crystal; space group; case; functional; remark; result
TcCsF6; R-3m, no. 166; -; AM05+SOC; doubtful: a missing or small moment may come from starting with too little spin, or none; density of states within about 0.2 eV of the Fermi energy 1.694 states/eV per atom
Ru2MoZr3Si3; Amm2, no. 38; [001] axis strained uniaxially by -0.5%; r2SCAN; doubtful: the average over energy may be far from the value at the Fermi level itself, and can even change the other way; density of states within about 0.2 eV of the Fermi energy 0.326 states/eV per atom
Al6Se5S; P3m1, no. 156; -; revPBE0; -; theoretical energy band gap 2.76 eV
In3Sc4N7; I4/mmm, no. 139; I4/mmm atomic arrangement with 57% mixed pairs; r2SCAN; -; V/N 12.0 Å^3/atom
RaSr2Hg6As6; P-31m; on the lattice of RaSr2Cd6As6; MS0; -; density of states within about 0.4 eV of the Fermi energy 0.086 states/eV per atom
Hf2TiSe3Te3; P3m1; -; r2SCAN+D3(BJ); doubtful: the average over energy may be far from the value at the Fermi level itself, and can even change the other way; density of states within about 0.2 eV of the Fermi energy 0.212 states/eV per atom
MgCd2Zn2O5; P1; -3% biaxial strain in the (001) plane; r2SCAN; -; m_e* 0.18 m₀
Si5Ge6C; Pm, no. 6; pressure: 1.5 GPa; GFN1-xTB (tight binding); -; V/N 20.9 Å^3/atom
ZnPt6Sb; P4/mmm, no. 123; (001)-plane biaxial strain: +1.2%; PBEsol; -; "density of states within about 0.2 eV of the Fermi energy 0.546 states/eV per atom; strain energy 3.415 meV per atom; mean in-plane stress (negative in compression) 2.850 GPa"
Nb5VCoAu; Pmm2; -; PBEsol; -; V/N 16.0 Å^3/atom
TaPtSe4; C2/m, no. 12; -; r2SCAN+rVV10; -; theoretical energy band gap 0.00 eV
Ta4Al23; P63/mmc; -; HSE06; -; theoretical energy band gap 0.00 eV